First-principles data

1. H3PO4-induced Hf–O bond scission in HfF3-OSi(OH)3 (a cluster representing hafnium silicate) in water, 3 further explicit waters, etchant at 1 mol/L, a path on which the metal first binds the new group: ωB97M-V/C-PCM//B3LYP-D4 (remark: this method missed its lab check; in ωB97M-V/SMD it lies below a neighboring minimum, so is no barrier from that side; includes the metal's uptake of water; the metal may hold too few waters; forms with a further bridge, which can be much lower, were left out) free energy of the hydrogen-transfer transition state TS2 with respect to the isolated reactants at 25 °C -83.3 kJ mol⁻¹
2. aqueous cleavage of the Si-O bond of Si(OSiH3)2(SiH3)-OSiH3 (a cluster model of silicon's native oxide) by water, 3 further explicit waters, in pure water, associative path: r2SCAN-D4/SMD//B3LYP-D4 (remark: this method missed its lab check; in ωB97M-V/SMD it lies below a neighboring minimum, so is no barrier from that side) G_rel of transition state 2 (H transfer and Si–O bond rupture, 25 °C, zero at the isolated reactants) 63.8 kJ mol⁻¹
3. splitting of Si(CH3)(OH)2–OH (a cluster mimicking low-k organosilica) at the Si–O bond by HF under aqueous conditions, 3 further explicit waters, etchant at 1 mol/L, associative path: LC-ωPBE-D3(BJ)/SMD//B3LYP-D4 (remark: this method missed its lab check; in ωB97M-V/SMD it lies below a neighboring minimum, so is no barrier from that side) free energy of the second transition state (2 hydrogen transfers) with respect to the isolated reactants at 25 °C 67.0 kJ mol⁻¹, Gibbs energy ΔG of the Si–O bond-breaking transition state TS3 at 25 °C referenced to infinitely separated reactants 32.3 kJ mol⁻¹
4. aqueous cleavage of the Sn-O bond of Sn(CH3)(OH)2-OSn(OH)2CH3 (a cluster model of a tin-oxo resist) by H2PO4⁻, 3 further explicit waters, etchant at 1 mol/L, a path on which the metal first binds the new group: ωB97M-V/SMD//B3LYP-D4 (remark: this method missed its lab check; in ωB97M-V/SMD it lies below a neighboring minimum, so is no barrier from that side; includes the metal's uptake of water; the metal may hold too few waters; forms with a further bridge, which can be much lower, were left out) free energy of the hydrogen-transfer transition state TS2 with respect to the isolated reactants at 25 °C -34.9 kJ mol⁻¹
5. wet-etch step in which aqueous F⁻ breaks the Si-Sn bond of the SiGeSn cluster model SiH3-SnH3, 3 further explicit waters, etchant at 1 mol/L, associative path: r2SCAN-D4/SMD//B3LYP-D4 (remark: this method missed its lab check; no saddle was found, so a constrained structure stands in for it) Gibbs free energy of TS2 (Si–Sn bond cleavage) relative to the separated reactants at 25 °C 39.3 kJ mol⁻¹, G(TS3, Si-O forming) − G(separated reactants) at 25 °C 32.1 kJ mol⁻¹
6. aqueous cleavage of the Si-Si bond of Si(OSiH3)(SiH3)2-SiH3 (a cluster model of silicon under its native oxide) by F⁻, 3 further explicit waters, etchant at 1 mol/L, associative path: ωB97M-V/SMD//B3LYP-D4 (remark: this method missed its lab check; no saddle was found, so a constrained structure stands in for it) ΔG(separated reactants → TS2) for Si–Si bond cleavage at 25 °C 65.8 kJ mol⁻¹
7. Si–O bond cleavage in Si(OH)3-OSiH3 (a cluster model of SiO2) by HF in aqueous solution, 4 further explicit waters, etchant at 1 mol/L, associative path: r2SCAN-D4/SMD//B3LYP-D4 (remark: this method missed its lab check; in ωB97M-V/SMD it lies below a neighboring minimum, so is no barrier from that side) free energy of the hydrogen-transfer transition state TS2 with respect to the isolated reactants at 25 °C 33.6 kJ mol⁻¹, Gibbs energy ΔG of the Si–O bond-breaking transition state TS3 at 25 °C referenced to infinitely separated reactants 38.3 kJ mol⁻¹
8. the aqueous cleavage of the Si-O bond of Si(OH)3-OH by NH3, 3 further explicit waters, etchant at 1 mol/L, associative path: DLPNO-CCSD(T)/CBS//B3LYP-D4 plus ωB97M-V/SMD solvation (remark: this method missed its lab check; in ωB97M-V/SMD it lies below a neighboring minimum, so is no barrier from that side) free energy of the second transition state (2 hydrogen transfers) with respect to the isolated reactants at 25 °C 115.3 kJ mol⁻¹, free energy of the third transition state (Si-O bond breaking with hydrogen transfer) with respect to the isolated reactants at 25 °C 118.0 kJ mol⁻¹
9. aqueous H2SO5 oxidation of the Si-C bond in a SiF3-CH3 cluster representing low-k SiCOH, 3 further explicit waters, etchant at 1 mol/L, its parts already together, multistep oxidation: ωB97M-V/C-PCM//B3LYP-D4 (remark: this method missed its lab check; probably too high, as this functional overestimates saddles with a long O-O bond) Gibbs energy of the second transition state relative to the separated reactants (C-O forms, Si-C breaks, O-O breaks and H transfer, 25 °C) 180.5 kJ/mol
10. Si(OH)3-NH2 + H3O⁺ acid hydrolysis reaction in water (Si–N cleavage, silicon nitride cluster model), 6 further explicit waters, etchant at 1 mol/L, associative path: ωB97M-V/C-PCM//B3LYP-D4 (remark: this method missed its lab check; in ωB97M-V/SMD it lies below a neighboring minimum, so is no barrier from that side) free energy of the hydrogen-transfer transition state TS2 with respect to the isolated reactants at 25 °C -13.4 kJ mol⁻¹
11. attack of OH⁻ on Si(OH)3-OZr(OH)3 (a cluster representing zirconium silicate) that breaks the Si–O bond in water, 3 further explicit waters, etchant at 1 mol/L, associative path: LC-ωPBE-D3(BJ)/SMD//B3LYP-D4 (remark: this method missed its lab check; in ωB97M-V/SMD it lies below a neighboring minimum, so is no barrier from that side; includes the metal's uptake of water; the metal may hold too few waters; forms with a further bridge, which can be much lower, were left out) free energy of the hydrogen-transfer transition state TS2 with respect to the isolated reactants at 25 °C -0.2 kJ mol⁻¹
12. wet-etch step in which HF and H3O⁺ in water jointly break the Si-O bond of the SiO2 cluster model Si(OSiH3)2(OH)-OH, 3 further explicit waters, etchant at 1 mol/L, its parts already together, associative path: ωB97M-V/C-PCM//B3LYP-D4 (remark: this method missed its lab check; in ωB97M-V/SMD it lies below a neighboring minimum, so is no barrier from that side) free energy of the hydrogen-transfer transition state TS2 with respect to the isolated reactants at 25 °C 53.2 kJ mol⁻¹, relative Gibbs energy of the third transition state (hydrogen transfer, 25 °C, separated reactants = 0) 33.4 kJ mol⁻¹, free energy of the H-transfer transition state TS4 relative to the isolated reactants at 25 °C 32.4 kJ mol⁻¹